Compound; System; Functional; Remark; TS distance between the Zn and As atoms that become bonded [Å]; TS distance between the C and As atoms that become bonded [Å]; TS bond length of the Zn–C bond that is cleaved [Å]; Lower bound on the size of the imaginary frequency along the reaction coordinate at the TS [cm-1]
clean GaAs(001)-c(4×4)β; reaction Zn(C2H5)2(g) → ZnC2H5* + C2H5* (dissociative adsorption) at the two atoms of one dimer (bare As and bare As), the dimer is the middle one of its block, 1.28 nm² cell; r2SCAN+rVV10; "other bonds change too; the saddle covers only part of the step"; 2.44; 2.36; 2.26; 186